First-principles data

1. Co2O3 (C2/c): r²SCAN+U+rVV10 largest atomic moment 2.71 μB, magnetisation 0.00 T, lead of parallel spins over the best other order -328 meV per magnetic atom
2. Rb2InI3F2 (P4/mmm): HSE06 computed least direct gap 3.03 eV, computed band gap with spin-orbit coupling 2.70 eV
3. AgTaO3 (R-3c): r²SCAN density 9.23 g/cm³, energy above competing phases -1 meV/atom, cohesive energy 6.10 eV/atom; vs experiment: AgTaO3 (perovskite type): density = 9.244 g/cm³ (X-ray cell volume)
4. Cu2MoO4 (R-3): r²SCAN+U volume 14 Å³ per atom